First-principles data

- Fe2S3N in Pm: MACE-MPA-0 (machine-learned potential) average volume per atom 12.0 Å³ per atom
- ordered NbPdSi₀.₅Ge₀.₅ in Pmn2₁, #31: r2SCAN average volume per atom 15.5 Å³ per atom